DFT results

W2TaS6 [Cm], point defect V(S)^× (site 2 of 6), cell size N_atoms = 27
functional: HSE06+D3(BJ)
D(E) averaged from about 0.4 eV below to about 0.4 eV above EF: 0.205 states/eV per atom